crystal; space group; functional; result
rutile-type zinc(II) fluoride; -; r2SCAN meta-GGA; total magnetic moment per atom 0.00 μB/atom
AcN₅Th₃; P3m1, trigonal; r2SCAN meta-GGA; volume 18.6 Å^3/atom